Calculated properties

ordered CdSe$_{0.8}$Te$_{0.2}$ (No. 119) was studied in WC (remark: doubtful: it includes the strain energy of another functional's geometry), where its ΔE$_f$ equals -0.49 eV atom⁻¹.